r²SCAN+U gives Li₃Cr₂O₅ (space group P1̄, no. 2) an average Bader volume per Li atom of 2.9 Å^3, an average Bader volume per Cr atom of 7.1 Å^3 and an average Bader volume per O atom of 12.5 Å^3.

r2SCAN meta-GGA gives MoMnNi₂P₄ (space group Pmm2, no. 25) an average Bader volume per Mo atom of 13.6 Å^3, an average Bader volume per Mn atom of 9.9 Å^3, an average Bader volume per Ni atom of 9.8 Å^3 and an average Bader volume per P atom of 15.2 Å^3.

r2SCAN meta-GGA gives Hf₂Pd₂AlSb (space group I4̄2d, no. 122) an average Bader volume per Hf atom of 15.3 Å^3, an average Bader volume per Pd atom of 26.5 Å^3, an average Bader volume per Al atom of 11.7 Å^3 and an average Bader volume per Sb atom of 26.4 Å^3.

r²SCAN+rVV10 predicts that C₁₄H₈N₂O₉Ru₃ (space group P1̄, no. 2) has an average Bader volume per N atom of 10.5 Å^3, an average Bader volume per H atom of 6.7 Å^3, an average Bader volume per Ru atom of 14.9 Å^3, an average Bader volume per C atom of 10.1 Å^3 and an average Bader volume per O atom of 19.7 Å^3.

r2SCAN meta-GGA predicts that Zn₄CrSe₅ (space group Cm, no. 8) has an average Bader volume per Zn atom of 14.7 Å^3, an average Bader volume per Cr atom of 15.5 Å^3 and an average Bader volume per Se atom of 31.3 Å^3.

r2SCAN meta-GGA predicts that CaPt₄Zn₄ (space group P4₂/nmc, no. 137) has an average Bader volume per Ca atom of 14.2 Å^3, an average Bader volume per Pt atom of 21.8 Å^3 and an average Bader volume per Zn atom of 13.1 Å^3.

r2SCAN meta-GGA gives Ca8CuAu2 (space group Cm) an average Bader volume per Ca atom of 22.3 Å^3, an average Bader volume per Cu atom of 56.1 Å^3 and an average Bader volume per Au atom of 60.9 Å^3.

r2SCAN meta-GGA gives FeIrPd (space group P4/nmm) an average Bader volume per Fe atom of 9.9 Å^3, an average Bader volume per Ir atom of 15.9 Å^3 and an average Bader volume per Pd atom of 15.8 Å^3.

r²SCAN+rVV10 predicts that C₂H₅CuO₄P (space group P2₁/c, no. 14) has an average Bader volume per Cu atom of 10.1 Å^3, an average Bader volume per H atom of 5.0 Å^3, an average Bader volume per C atom of 15.0 Å^3, an average Bader volume per P atom of 3.4 Å^3 and an average Bader volume per O atom of 15.1 Å^3.

r²SCAN+rVV10 gives C₁₃H₁₄AgBF₄N₂S₂ (space group P1̄, no. 2) an average Bader volume per Ag atom of 22.6 Å^3, an average Bader volume per B atom of 1.0 Å^3, an average Bader volume per C atom of 9.6 Å^3, an average Bader volume per N atom of 12.6 Å^3, an average Bader volume per H atom of 5.9 Å^3 and an average Bader volume per S atom of 24.5 Å^3.

r2SCAN meta-GGA gives Ti₂RhIr (space group Fm3̄m, no. 225) an average Bader volume per Ti atom of 9.2 Å^3, an average Bader volume per Rh atom of 18.6 Å^3 and an average Bader volume per Ir atom of 22.5 Å^3.

r2SCAN meta-GGA predicts that La6Ge2RuS14 (space group P3) has an average Bader volume per La atom of 20.8 Å^3, an average Bader volume per Ge atom of 12.1 Å^3, an average Bader volume per Ru atom of 15.5 Å^3 and an average Bader volume per S atom of 26.9 Å^3.

r2SCAN meta-GGA gives Sc₂AsSe (space group P6₃/mmc, no. 194) an average Bader volume per Sc atom of 11.3 Å^3, an average Bader volume per As atom of 29.8 Å^3 and an average Bader volume per Se atom of 30.1 Å^3.

r²SCAN+rVV10 predicts that Cs₅TcO₄F₂ (space group Amm2, no. 38) has an average Bader volume per Cs atom of 35.0 Å^3, an average Bader volume per Tc atom of 13.9 Å^3, an average Bader volume per O atom of 18.6 Å^3 and an average Bader volume per F atom of 17.7 Å^3.

r2SCAN meta-GGA gives Ni₉InSb₂ (space group P4/mmm, no. 123) an average Bader volume per Ni atom of 11.6 Å^3, an average Bader volume per In atom of 14.2 Å^3 and an average Bader volume per Sb atom of 16.0 Å^3.

r2SCAN meta-GGA gives TiWRe (space group Cmcm, no. 63) an average Bader volume per Ti atom of 9.2 Å^3, an average Bader volume per W atom of 16.5 Å^3 and an average Bader volume per Re atom of 20.4 Å^3.

r²SCAN+rVV10 gives BaCeAgSe₃ (space group Cmcm, no. 63) an average Bader volume per Ag atom of 20.8 Å^3, an average Bader volume per Ba atom of 27.4 Å^3, an average Bader volume per Ce atom of 20.8 Å^3 and an average Bader volume per Se atom of 33.3 Å^3.

r²SCAN+U predicts that Ca₃CoRhO₆ (space group P1̄, no. 2) has an average Bader volume per Ca atom of 11.4 Å^3, an average Bader volume per Co atom of 10.3 Å^3, an average Bader volume per Rh atom of 10.1 Å^3 and an average Bader volume per O atom of 12.7 Å^3.

r2SCAN meta-GGA gives Ca₃MgGa (space group Cmcm, no. 63) an average Bader volume per Ca atom of 19.0 Å^3, an average Bader volume per Mg atom of 42.8 Å^3 and an average Bader volume per Ga atom of 50.6 Å^3.

r2SCAN meta-GGA predicts that Sc₂Ni₇ (space group P6₃/mmc, no. 194) has an average Bader volume per Sc atom of 10.6 Å^3 and an average Bader volume per Ni atom of 13.4 Å^3.

r2SCAN meta-GGA predicts that Ba₂CaIr₃O₁₂ (space group C2/m, no. 12) has an average Bader volume per Ba atom of 25.4 Å^3, an average Bader volume per Ca atom of 11.8 Å^3, an average Bader volume per Ir atom of 10.8 Å^3 and an average Bader volume per O atom of 13.0 Å^3.

r2SCAN meta-GGA predicts that MgRu₅Si₄ (space group P4/mmm, no. 123) has an average Bader volume per Mg atom of 5.1 Å^3, an average Bader volume per Ru atom of 17.1 Å^3 and an average Bader volume per Si atom of 9.5 Å^3.

r2SCAN meta-GGA predicts that Cu4TeSe5 (space group Pmmn) has an average Bader volume per Cu atom of 13.6 Å^3, an average Bader volume per Te atom of 30.2 Å^3 and an average Bader volume per Se atom of 25.0 Å^3.

r2SCAN meta-GGA gives Ba₂Zn₃Ge₅ (space group Ibam, no. 72) an average Bader volume per Ba atom of 25.7 Å^3, an average Bader volume per Zn atom of 17.2 Å^3 and an average Bader volume per Ge atom of 23.7 Å^3.

r2SCAN meta-GGA predicts that Pb₄ZrSb₃O₁₃ (space group R3m, no. 160) has an average Bader volume per Pb atom of 22.4 Å^3, an average Bader volume per Zr atom of 10.1 Å^3, an average Bader volume per Sb atom of 9.2 Å^3 and an average Bader volume per O atom of 13.6 Å^3.

r2SCAN meta-GGA predicts that Sr₂YPtO₆ (space group Fm3̄m, no. 225) has an average Bader volume per Sr atom of 17.5 Å^3, an average Bader volume per Y atom of 11.3 Å^3, an average Bader volume per Pt atom of 11.1 Å^3 and an average Bader volume per O atom of 13.7 Å^3.

r²SCAN+rVV10 predicts that KMgInI₄ (space group P2₁/m, no. 11) has an average Bader volume per K atom of 23.5 Å^3, an average Bader volume per Mg atom of 6.9 Å^3, an average Bader volume per In atom of 32.7 Å^3 and an average Bader volume per I atom of 55.6 Å^3.

r2SCAN meta-GGA predicts that Ba₂NiSi₃ (space group P6̄2m, no. 189) has an average Bader volume per Ba atom of 27.5 Å^3, an average Bader volume per Ni atom of 15.3 Å^3 and an average Bader volume per Si atom of 25.5 Å^3.

r²SCAN+U gives CaTiF₅ (space group P2₁/c, no. 14) an average Bader volume per Ca atom of 11.8 Å^3, an average Bader volume per Ti atom of 8.2 Å^3 and an average Bader volume per F atom of 16.4 Å^3.

r2SCAN meta-GGA predicts that Ni₇Ga₃ (space group C2/m, no. 12) has an average Bader volume per Ni atom of 11.3 Å^3 and an average Bader volume per Ga atom of 11.2 Å^3.

r2SCAN meta-GGA predicts that HfNiAl₂ (space group P4/mmm, no. 123) has an average Bader volume per Hf atom of 17.4 Å^3, an average Bader volume per Ni atom of 19.5 Å^3 and an average Bader volume per Al atom of 11.6 Å^3.

r2SCAN meta-GGA predicts that ZnV₂Te₂O₁₀ (space group P1̄, no. 2) has an average Bader volume per Zn atom of 8.7 Å^3, an average Bader volume per V atom of 6.5 Å^3, an average Bader volume per Te atom of 16.2 Å^3 and an average Bader volume per O atom of 12.7 Å^3.